Simulation summary

pseudomorphic Cu film on Al(100) by RPBE (remark: the same calculation in r2SCAN+rVV10 missed its lab check on wetting) => layer 1 addition energy per atom, relative to the equilibrium bulk metal (negative: wets) -0.05 eV, energy per atom to add ML 2, referenced to strain-free bulk metal 0.11 eV, energy per atom to add ML 3, referenced to strain-free bulk metal 0.02 eV, change in surface free energy from the first ML at 0 K, with the metal chemical potential set to the bulk metal -0.10 J/m2, energy released per atom on forming the first monolayer from free gas-phase atoms (positive if exothermic) 3.09 eV, energy per film atom to move the first monolayer from on top of the substrate to just below its top layer -0.22 eV
pseudomorphic Ag film on Pt(111) by PBEsol (remark: the same calculation in r2SCAN+rVV10 missed its lab check on wetting) => layer 1 addition energy per atom, relative to the equilibrium bulk metal (negative: wets) -0.31 eV, energy per atom to add ML 2, referenced to strain-free bulk metal -0.03 eV, energy per atom to add ML 3, referenced to strain-free bulk metal 0.03 eV, change in surface free energy from the first ML at 0 K, with the metal chemical potential set to the bulk metal -0.74 J/m2, energy released per atom on forming the first monolayer from free gas-phase atoms (positive if exothermic) 3.40 eV, energy per film atom to move the first monolayer from on top of the substrate to just below its top layer 0.13 eV